{"formula": "CH on Rh(111) with 3.0 preadsorbed CHC per nm²", "case": "cell cross-section 1.01 nm^2", "xc": "rev-vdW-DF2", "shortest C-Rh distance (adsorbate C, surface Rh) [Å]": 1.97, "carbon–hydrogen bond length in the adsorbate [Å]": 1.10}